Calculated properties

Q: What does r2SCAN with HSE06 band edges give for a calcium substitutional on yttrium in bixbyite yttrium(III) oxide (site 8a, first coordination shell 6 × O, average site–O distance 2.28 Å) (remark: this method missed its lab check)?
A: The highest stable defect charge state is 1 e.

Task: estimate the PBEsol result for polar orthorhombic (Pca21) ZrO2 with Sc on 6.25% of the cation sites and H on 3.12% of the anion sites (stress-free, Zr30Sc2O62H2 SQS supercell, one configuration) (remark: not checked against measurements).
Answer: cell length a 5.245 Å, lattice constant b 5.046 Å and lattice parameter c 5.073 Å

Task: estimate the PBEsol result for the band of the rock of CH3 bonded to Si (the highest in wavenumber of 3 such; 3 modes per cell) at the reacting site after the step Hf-O-H* + SiMe3(NMe2) → Hf-O-SiMe3* + HNMe2 (earlier: HfCl4 binds at O-H and loses Cl as HCl, then H2O replaces the grafted group's Cl with OH, releasing HCl (three times)) on α-cristobalite SiO2(101) surface with 4.9 single silanol groups per nm² (slab model with a cell area of 1.6 nm²) (remark: such values missed their lab check in r2SCAN+rVV10; another conformer than in r2SCAN+rVV10; the product may have lower forms).
Answer: intensity-weighted band centre (harmonic) 828 cm^-1

Task: estimate the r2SCAN+rVV10 result for a single Pb adatom on Pt(100) (remark: this method missed its lab check on barriers).
Answer: hopping diffusion barrier E_hop along the lowest-barrier direction 0.635 eV and adatom–surface atom exchange barrier, Eex 0.960 eV

Task: estimate the transition-state theory on HSE06-D3(BJ)//r2SCAN+rVV10 result for the reaction H(g) + SiH2Cl* → SiH2* + HCl(g) (abstraction by a radical) at a surface Si atom on 4H-SiC(0001) with H on all other sites (Si-H at a neighbouring site, 0.98 nm² periodic surface cell) (remark: r2SCAN+rVV10 missed its lab check on barriers).
Answer: log10 of the number of barrier crossings per second per free site from the gas at 1 Torr, 1100 °C 4.0, log10 of the number of barrier crossings per second per free site from the gas at 1 Torr, 1350 °C 4.3 and log10 of the number of barrier crossings per second per free site from the gas at 1 Torr, 1600 °C 4.5

Task: estimate the rev-vdW-DF2//r2SCAN+rVV10 result for the etch step (*Ge)(*GeH)2Ge(NH2) + HCl(g) → (*Ge)(*GeH)GeCl(NH2) + *GeH2 (HCl breaking the Ge-Ge chain bond) on Ge(110) with a single hydrogen atom chemisorbed on each first-layer germanium atom (lateral cell size: 1.36 nm²) (remark: r2SCAN+rVV10 missed its lab check on barriers; a higher saddle may lie on the way).
Answer: energy of the transition state with respect to the infinitely separated reactants 1.27 eV and energy barrier for the reverse reaction 0.47 eV

Task: estimate the transition-state theory on RPBE with r2SCAN+rVV10's prefactor result for Ni/Au(100), single adatom at a close-packed step (remark: the same calculation in r2SCAN+rVV10 missed its lab check on barriers; the prefactor is assumed, and may be tenfold off).
Answer: per-path rate constant for interlayer exchange down the step at 25 °C 3.9e+10 s⁻¹ and per-path rate constant for interlayer exchange down the step at 100 °C 1e+11 s⁻¹

Q: What does ωB97X-D3(BJ) give for gaseous NbCl4(NHtBu)⁺ (doublet, cation of: (tert-butylamido)tetrachloroniobium) (remark: the ion is at best metastable)?
A: The E_ZPE is 3.918 eV.